{"formula": "NH3-mediated hydrolysis of the Si–Br bond on halogen-etched silicon in aqueous media (cluster model: Si(SiH3)3–Br)", "case": "3 more waters included explicitly, 1 mol dm⁻³ etchant, proceeds directly with no adduct", "xc": "r²SCAN-D4/SMD//B3LYP-D4", "remark": "this method missed its lab check", "Gibbs energy of the reactant complex relative to the separated reactants (25 °C) [kJ/mol]": 31.0, "Gibbs energy of the product complex relative to the separated reactants (25 °C) [kJ/mol]": -51.3}
{"formula": "H3PO4-facilitated water attack on cluster-modeled SiCN (Si(CH3)(OH)2-NHSiH3) with Si-N bond rupture in an aqueous medium", "case": "with 3 extra explicit water molecules and 1 M etchant, via an associative route", "xc": "ωB97M-V/C-PCM//B3LYP-D4", "remark": "this method missed its lab check", "Gibbs energy of the reactant complex relative to the separated reactants (25 °C) [kJ/mol]": 17.3, "Gibbs energy of the first transition state relative to the separated reactants (Si-O forms, 25 °C) [kJ/mol]": 48.7, "Gibbs energy of the intermediate relative to the separated reactants (adduct, 25 °C) [kJ/mol]": 40.1, "Gibbs energy of the second transition state relative to the separated reactants (Si-N breaks and H transfer, 25 °C) [kJ/mol]": 32.8, "Gibbs energy of the product complex relative to the separated reactants (25 °C) [kJ/mol]": -13.1}
{"formula": "Si–N bond cleavage by aqueous OH⁻ in the silicon nitride cluster model Si(OH)3-NHSi(OH)3", "case": "with 3 extra explicit water molecules and 1 M etchant, via an associative route", "xc": "r²SCAN-D4/SMD//B3LYP-D4", "remark": "this method missed its lab check", "Gibbs energy of the reactant complex relative to the separated reactants (25 °C) [kJ/mol]": -24.0, "Gibbs energy of the first transition state relative to the separated reactants (Si-O forms and H transfer, 25 °C) [kJ/mol]": 24.2, "Gibbs energy of the first intermediate relative to the separated reactants (adduct, 25 °C) [kJ/mol]": -0.1, "Gibbs energy of the second transition state relative to the separated reactants (H transfer, 25 °C) [kJ/mol]": 18.0, "Gibbs energy of the second intermediate relative to the separated reactants (adduct, 25 °C) [kJ/mol]": -17.8, "Gibbs energy of the third transition state relative to the separated reactants (Si-N breaks, 25 °C) [kJ/mol]": -16.5}
{"formula": "SiF3–OSi(OH)3 + H2O (aqueous Si–O cleavage, SiO2 cluster model)", "case": "3 additional explicit water molecules, pure water, associative mechanism", "xc": "PBE0-D3(BJ)/SMD//B3LYP-D4", "remark": "this method missed its lab check", "Gibbs energy of the reactant complex relative to the separated reactants (25 °C) [kJ/mol]": 6.0, "Gibbs energy of the first transition state relative to the separated reactants (Si-O forms, 25 °C) [kJ/mol]": 19.4, "Gibbs energy of the first intermediate relative to the separated reactants (adduct, 25 °C) [kJ/mol]": 5.2, "Gibbs energy of the second intermediate relative to the separated reactants (adduct, 25 °C) [kJ/mol]": 3.1, "Gibbs energy of the third transition state relative to the separated reactants (H transfer, 25 °C) [kJ/mol]": 26.9, "Gibbs energy of the third intermediate relative to the separated reactants (adduct, 25 °C) [kJ/mol]": 27.1}